DFT results

We ran DFT-PBEsol on double perovskite UZnSr$_2$O$_6$ and found that its calculated density is 6.99 g/cc and its signed distance to the hull of all other phases (positive above) is 36 meV/atom. We ran DFT-r2SCAN on cubic InHfCu$_2$(110) (space group Fm$\bar{3}$m) and found that its workfunction is 4.62 eV. When tetragonal NbNiLiO$_4$ (space group P4$_3$22) is calculated with r²SCAN+U, the magnetic moment is 0.00 μ_B/atom. We ran DFT-HSE06 on LiScS2 (space group R-3m) and found that its calculated bandgap is 2.50 eV. When Pd$_{Ag}$ in orthorhombic SnAg$_2$Te$_2$S (space group Cmc2$_1$) is calculated with the study of a defect (r²SCAN+rVV10, against HSE06's band edges), the ΔH$_f$ of the defect at E$_F$ = E$_{VBM}$ + E$_g$/2 in its most favorable growth limit is 1.27 eV. When V$_{S}^{0}$ in orthorhombic Zn$_4$CdS$_5$ (space group Cmc2$_1$) is calculated with DFT-r2SCAN, the vacancy-induced change in total magnetic moment is 0.00 μ_B. When tetragonal BiSc$_2$O(001) (space group P4/nmm) is calculated with DFT-r2SCAN, the H$_2$O adsorption energy ΔE$_{ads}$ in the molecular state from r2SCAN is -0.77 eV. We ran DFT-r2SCAN on tetragonal CdTl$_2$GeTe$_4$ (space group I$\bar{4}$2m) and found that its magnetic moment is 0.00 μ_B/atom. We ran r²SCAN+rVV10 on Fe4Co (space group I4/mmm) and found that its volume per atom is 11.4 Å³/atom. When B1 strontium monotelluride is calculated with DFT-r2SCAN, the shear modulus μ is 22 GPa and the elastic modulus (E) is 56 GPa. We ran RPBE on orthorhombic InAu$_5$Pr$_3$ (space group Pmn2$_1$) (slab: large) and found that its ΔE_H (RPBE) is -0.19 eV. When triclinic ZrBiO$_4$ (space group P$\bar{1}$) is calculated with DD-r²SCANH with spin-orbit coupling, the DD-r2SCANH minimum direct gap minus fundamental gap is 0.00 eV. When N$_{i}$ in monoclinic CdAg$_2$SiTeSe$_3$ (space group Cm) is calculated with r²SCAN+rVV10, against HSE06's band edges, the E$_C$ − E$_D$ is 1.06 eV, the acceptor energy level E$_A$ measured from the top of the valence band is 0.60 eV and the distance of the deepest charge transition level from the closer band edge is 0.60 eV. When rhombohedral Y$_6$TeO$_{12}$ (space group R$\bar{3}$) is calculated with DFT-r2SCAN, the ion-clamped dielectric constant (r²SCAN) is 3.86. When tetragonal V$_{16}$ScLu$_{15}$O$_{64}$ (space group I$\bar{4}$m2) is calculated with DFT-r2SCAN, the heat of formation is -3.24 eV atom⁻¹. When cubic InVRu$_2$ (space group Fm$\bar{3}$m) is calculated with DFT-HSE06, the volume per atom is 14.6 Å³/atom. When InTi$_2$N MAX phase(0001) (slab: large) is calculated with RPBE, the RPBE-calculated adsorption energy E$_{ads}$ for OH is -2.321 eV. We ran DFT-PBEsol on LaRh2Ga2 (space group P4/nmm) and found that its volume per atom is 18.4 Å³/atom. We ran r²SCAN+rVV10 on tetragonal InZn$_3$La (space group I4mm) and found that its magnetic moment is 0.00 μ_B/atom. We ran r²SCAN, from the elastic constants on orthorhombic rhodium monosilicide and found that its longitudinal elastic wave velocity of the polycrystalline aggregate is 6.65 km/s, its polycrystalline transverse sound velocity is 3.63 km/s and its Θ$_D$ (elastic) is 500 K. When stannite CZGS is calculated with a fit to the RPA's screening (on r²SCAN's bands), the screening parameter is 1.29 Å⁻¹. When monoclinic AuCa$_{16}$Si$_7$O$_{32}$ (space group Cm) is calculated with HSEsol (remark: the magnetic order is undecided), the highest magnetic moment on any atom is 0.75 μ_B and the saturation magnetic polarisation J$_s$ is 0.05 T. We ran r²SCAN+rVV10 on trigonal InSb$_4$Te$_7$ (space group P$\bar{3}$m1) and found that its volume per atom is 32.2 Å³/atom. When hexagonal Cu$_2$Pt$_3$Ca (space group P6/mmm) is calculated with DFT-r2SCAN, the volume per atom is 16.9 Å³/atom. When orthorhombic Ge$_4$TeS$_3$ (space group Pmn2$_1$) is calculated with r²SCAN+rVV10, the magnetic moment is 0.00 μ_B/atom. When rhombohedral InZnPSe (space group R3m) is calculated with DFT-HSE06, the calculated bandgap is 1.77 eV. We ran DFT-r2SCAN on rhombohedral Ga$_4$Ba$_3$O$_9$ (space group R$\bar{3}$m) and found that its magnetic moment is 0.00 μ_B/atom. We ran DFT-r2SCAN on α-ZrSi (space group Pnma) and found that its heat of formation is -0.98 eV atom⁻¹. As measured, it has a formation enthalpy of -37 kcal/mol (FeB type, 298 K). We ran DFT-r2SCAN on trigonal Cd$_4$MgSe$_5$ (space group P3m1) and found that its heat of formation is -0.90 eV atom⁻¹. When Nb2Ni7 (space group C2/m) is calculated with DFT-r2SCAN, the calculated density is 9.27 g/cc, the signed distance to the hull of all other phases (positive above) is 8 meV/atom, the cohesive energy per atom is 5.29 eV atom⁻¹ and the DOS at E$_F$ is 0.66 per eV per atom. We ran DFT-r2SCAN on tetragonal GaNi$_6$Ta(112) (space group P4/mmm) (no spin) and found that its surface energy is 2.29 J/m². When cubic Cd$_2$Ag (space group Fm$\bar{3}$m) is calculated with DFT-r2SCAN, the compression modulus is 59 GPa.